Simulation summary

Cd-site-doped CdTe (F-43m) with 4.5×10²⁰ Li atoms per cm³ (3.12% of that sublattice), neutral dopants in a periodic supercell, lattice constants fixed at the undoped r2SCAN+rVV10 values, without SOC / LAK on r²SCAN geometries (remark: not checked against measurements) / Fermi level below the valence band edge (undoped host with as many holes in rigid bands) 0.126 eV / density of states at the Fermi level (undoped host with as many holes in rigid bands) 5.5e+21 per eV per cm³
atomic H adsorbed on Co/Si-terminated CoSi(100) precovered with 0.6 iPr-dad per nm², 1.56 nm² cell, iPr-dad: 1,4-diisopropyl-1,4-diazabutadiene / optB88-vdW//rev-vdW-DF2 (remark: the same calculation in rev-vdW-DF2 missed its lab check on clean surfaces; the clean surface's cell may differ in width) / change in adsorption energy from the clean surface (positive if weaker) -0.17 eV